First-principles data

compound; space group; system; theory; remark; result
ordered Ta0.125Nb0.875P; Fmm2, #42; -; revTPSS; -; density of states within about 0.4 eV of the Fermi level 0.262 states/eV per atom
1T-vanadium disulfide; -; using the VSe2 cell parameters; LDA (VWN); doubtful; net moment 0.09 μB/atom